First-principles data

- model Cu native oxide (Cu2O(100), [μ-OH] = 5.6 nm⁻²) vs. model SiOCH (methylated a-SiO2, [Si-CH3] = 2.8 nm⁻², [OH] = 1.4 nm⁻²), initial uptake of bis(ethylcyclopentadienyl)ruthenium after the inhibitor acetylacetone (enol) (100 Pa; a full layer wherever it stays), precursor partial pressure 10 Pa: transition-state theory on optB88-vdW//r2SCAN+rVV10 (no better than guessing on published processes) (remark: r2SCAN+rVV10 missed its lab check on sticking probabilities; first steps on ideal surfaces, not a film's selectivity; one patch of a glass that a learned potential made; the limits are for a further step that takes 1 s or no time; the slab may have a lower form; this approach missed its lab check on selectivity; uptake on SiOCH may be too high; uptake on oxidised Cu may be too low) lower end of the estimated range of log10 of the oxidised Cu versus SiOCH uptake-rate ratio at 150 °C -21.0, upper limit of log10 of the uptake rate on oxidized Cu over that on SiOCH at 150 °C -10.8